Calculations on Mg1 Mo2 O4 in Fd-3m, No. 227 (element: Mo) with PBEsol+U+V (U and V by linear response) yield a band gap by PBEsol+U+V of 2.75 eV.
Calculations on Mo5 Ta2 in R-3m, No. 166 with DFT (r2SCAN) yield a density of 12.32 g/cm³, an energy above competing phases of 6 meV/atom, a cohesive energy of 6.45 eV/atom and a states at Fermi level of 0.44 per eV per atom.